Simulation summary

| Formula | Symmetry | Case | Theory | Remark | Result | experiment |
|---|---|---|---|---|---|---|
| 15R-zinc sulphide | R3m | pressurized to 6 GPa | PBEsol | - | lattice constant a 3.702 Å; lattice constant c 45.48 Å; density 4.497 g/cm³; mean distance to the nearest neighbour 2.268 Å; shortest distance from S to its first shell of neighbours 2.267 Å; longest distance from S to its first shell of neighbours 2.273 Å | ZnS (15R, R3m) at ambient pressure: a = 3.82, c = 46.8 Å (hexagonal axes); ZnS (wurtzite, P63mc) at ambient pressure: density = 4 g/cm³ (293 to 298 K) |
| SnGeO4 | - | two-dimensional crystal, uniaxial strain of -0.8% parallel to the shortest primitive vector | PBEsol | - | theoretical smallest direct gap 3.208 eV | - |
| Co3Ni2Si10 | R-3m | - | LDA | - | lattice constant a 3.746 Å; lattice constant c 45.99 Å; density 5.124 g/cm³; mean distance to the nearest neighbour 2.274 Å; shortest distance from Si to its first shell of neighbours 2.250 Å; longest distance from Si to its first shell of neighbours 2.655 Å | - |
| CdMnTe2 | P3m1 | - | LDA | not the ground state; doubtful: the gap is so narrow that the bands may be inverted | hole mass (harmonic mean over directions) 0.212 m_e | - |